Q: What does DFT (r2SCAN) give for platinum(IV) fluoride (PtF4) [Fdd2]?
A: The per-axis rms displacement of Pt atoms from equilibrium at 298 K is 0.085 Å and the per-axis rms displacement of F atoms from equilibrium at 298 K is 0.123 Å.

Q: What does DFT (r2SCAN) give for Cu2ZnSnSe3S [P1]?
A: The per-axis rms displacement of Cu atoms from equilibrium at 298 K is 0.130 Å, the per-axis rms displacement of Zn atoms from equilibrium at 298 K is 0.115 Å, the per-axis rms displacement of Sn atoms from equilibrium at 298 K is 0.097 Å, the per-axis rms displacement of Se atoms from equilibrium at 298 K is 0.100 Å and the per-axis rms displacement of S atoms from equilibrium at 298 K is 0.100 Å.

Q: What does DFT (r2SCAN) give for Ag2B2Se3S [C2]?
A: The per-axis rms displacement of Ag atoms from equilibrium at 298 K is 0.148 Å, the per-axis rms displacement of B atoms from equilibrium at 298 K is 0.093 Å, the per-axis rms displacement of Se atoms from equilibrium at 298 K is 0.099 Å and the per-axis rms displacement of S atoms from equilibrium at 298 K is 0.094 Å.

Task: estimate the DFT (r2SCAN) result for phosphoryl nitride (PON) [I2_12_12_1].
Answer: per-axis rms displacement of P atoms from equilibrium at 298 K 0.063 Å, per-axis rms displacement of O atoms from equilibrium at 298 K 0.081 Å and per-axis rms displacement of N atoms from equilibrium at 298 K 0.084 Å

Q: What does r2SCAN+rVV10 give for MnGa2TeSe3 [P1]?
A: The per-axis rms displacement of Mn atoms from equilibrium at 298 K is 0.122 Å, the per-axis rms displacement of Ga atoms from equilibrium at 298 K is 0.111 Å, the per-axis rms displacement of Te atoms from equilibrium at 298 K is 0.110 Å and the per-axis rms displacement of Se atoms from equilibrium at 298 K is 0.111 Å.

Q: What does DFT (r2SCAN) give for Cu2ZnIn2S5 [Cm]?
A: The per-axis rms displacement of Cu atoms from equilibrium at 298 K is 0.131 Å, the per-axis rms displacement of Zn atoms from equilibrium at 298 K is 0.111 Å, the per-axis rms displacement of In atoms from equilibrium at 298 K is 0.103 Å and the per-axis rms displacement of S atoms from equilibrium at 298 K is 0.099 Å.

Task: estimate the r2SCAN+rVV10 result for vanadyl trifluoride (VOF3) [Pc].
Answer: per-axis rms displacement of V atoms from equilibrium at 298 K 0.099 Å, per-axis rms displacement of O atoms from equilibrium at 298 K 0.125 Å and per-axis rms displacement of F atoms from equilibrium at 298 K 0.135 Å

Q: What does r2SCAN+rVV10 give for Cs2Pt3Se4 [Fmmm]?
A: The per-axis rms displacement of Cs atoms from equilibrium at 298 K is 0.153 Å, the per-axis rms displacement of Pt atoms from equilibrium at 298 K is 0.122 Å and the per-axis rms displacement of Se atoms from equilibrium at 298 K is 0.129 Å.